AgNCO (R-3), Co(Ag) center, dopant: Co, 8.33% by DFT (PBEsol) → total spin moment per cell 2 Bohr magnetons, max. atomic spin moment m_s 1.691 Bohr magnetons
Nb2W2Mo3C7 (P3m1), Ag(Mo) center (site 2 of 3), dopant: Ag, 16.7% by r²SCAN+SOC → DOS within ~0.4 eV of E_F 0.333 states/eV per atom
PbSnSeTe (R-3m), S(Te) center (next to 6 Sn), substitution level 1/8 by TPSS (remark: doubtful: it includes the strain energy of another functional's geometry) → substitution energy 0.0 eV
SnGeO3 (R-3) by hybrid DFT (HSE06) → calculated band-gap energy 3.6 eV
Ga4Al2N3AsP2 (R3) by DFT (r2SCAN) → ΔE_f -0.5 eV/atom
BaO3(010) surface (Aea2), slab thickness = 3.6 Å by r²SCAN+D3(BJ) → surface formation energy 0.5 J/m2
TaRu2Ge (I4/mmm), (100) surface, 4.1 Å film by DFT (r2SCAN) → mean nearest-neighbour distance 2.464 Å, height difference between the highest and lowest nuclei in the film 2.614 Å, min. internuclear distance 2.428 Å
CoNi2Cu (P4/mmm) by DFT (r2SCAN) → ΔE_f 0.0 eV/atom
V3P (I-4) by optB88-vdW → DOS within ~0.4 eV of E_F 0.902 states/eV per atom
TiTa2(110) surface (I4/mmm), slab thickness = 9.3 Å by r²SCAN+SOC → calculated band-gap energy 0.0 eV
Y2TeSe (R3m), Br(Se) center, substitution level 1/7 by MS-B86bl (remark: doubtful) → DOS within ~0.4 eV of E_F 0.461 states/eV per atom
Si8C7Ge (F-43m), B substituting for C (site 2 of 2), 1 in 28 by hybrid DFT (HSE06) (remark: doubtful: it includes the strain energy of another functional's geometry) → substitution energy 1.1 eV
Ti2VSi2(100) surface (P4/mbm), slab thickness = 9.6 Å by DFT (r2SCAN) (remark: doubtful) → surface formation energy 2.6 J/m2
MgBi2 (C2/m) by MACE-MPA-0 (machine-learned potential) (remark: doubtful: it relaxed to a cell whose proportions differ from the given one's by over 8%) → cell volume per atom 30 Å³ per atom
HfZrNi4 (F-43m), neutral V(Ni) center, relative to the pure elements, supercell of 24 atoms by hybrid DFT (HSE06) (remark: doubtful: it includes the strain energy of another functional's geometry) → formation energy E_f 2.3 eV
gamma-InSe (R3m), Sn substituting for Se (site 2 of 2), 1 in 14 by HSE06+D3(BJ) → calculated largest eigenvalue gap in the neighborhood of the Fermi level 0.525 eV, calculated energy separation between the highest filled and lowest empty states 0.525 eV, total spin moment per cell 0.000 Bohr magnetons, max. atomic spin moment m_s 0.000 Bohr magnetons; vs experimental value: undoped InSe (rhombohedral, R3m): band gap = 1.32 eV (indirect)
Pt2CuAl6 (Immm), neutral Al(Pt) center, relative to the pure elements, supercell of 36 atoms by hybrid DFT (HSE06) (remark: doubtful: it includes the strain energy of another functional's geometry) → formation energy E_f 3.0 eV
TiTa2W8(100) surface (C2/m), slab thickness = 15.6 Å by hybrid DFT (HSE06) → DOS within ~0.2 eV of E_F 0.483 states/eV per atom
SrCuGa2Al (I-4m2), Au substituting for Cu, 1 in 5 by DFT (PBEsol) → substitution energy -0.8 eV
Cs4HgP2(11-20) surface (R-3m), slab thickness = 6.1 Å by hybrid DFT (HSE06) → surface formation energy 0.2 J/m2
MgZn3SeTe3 (R3m), I substituting for Se, 1 in 4 by DFT (r2SCAN) → lattice parameter a 4.352 Å, c 42.29 Å, mean distance between the dopant and its 4 nearest neighbours 2.950 Å, relative change in mean atomic volume 2.991 %
Rb3AuSn4(100) surface (Pmmn), slab thickness = 10.6 Å by hybrid DFT (HSE06) → mean nearest-neighbour distance 3.071 Å, height difference between the highest and lowest nuclei in the film 10.45 Å, min. internuclear distance 2.802 Å
Mg5In (C2/m) by r²SCAN+D3(BJ)-ATM (remark: doubtful) → DOS within ~0.4 eV of E_F 0.356 states/eV per atom
LaHCl2 (R3m) by r²SCAN+D3(BJ) → conduction-band effective mass 3.32 m_e
Cs2LiIrBr6(11-20) surface (P-3m1), slab thickness = 11.2 Å by DFT (r2SCAN) → calculated direct band gap 1.676 eV
ScAlN2 (P4/nmm), (101) surface, 11.5 Å film by optB88-vdW → CBM depth below vacuum 3.2 eV
Ti2NbAl5 (I4/mmm) by hybrid DFT (HSE06) → DOS within ~0.2 eV of E_F 0.428 states/eV per atom
SrAu2Sn2(100) surface (P2_1/m), slab thickness = 9.5 Å by DFT (PBEsol) (remark: doubtful) → DOS within ~0.2 eV of E_F 0.522 states/eV per atom
YNi2Zn4, thin (100)-oriented layer, around 10 Å in thickness, indices relative to the ordered structure's axes, outermost Zn exchanged for Hg by DFT (PBEsol) → mean nearest-neighbour distance 2.544 Å, thickness d from the bottommost to the topmost atom 9.418 Å, substituent–host nearest-neighbor distance in the film 2.745 Å
Ga7As5Sb2 (Cm), S(Sb) center (site 1 of 2), substitution level 1/6 by DFT (PBEsol) (remark: doubtful) → substitution energy -0.6 eV
Ti2Nb(001) surface (I4/mmm), slab thickness = 8.7 Å by DFT (PBEsol) → WF 3.4 eV
Co2PtSi2, (100) film, about 13 Å thick (on the ordered crystal's own axes), with Ir for the outermost Co by DFT (PBEsol) → DOS within ~0.2 eV of E_F 0.645 states/eV per atom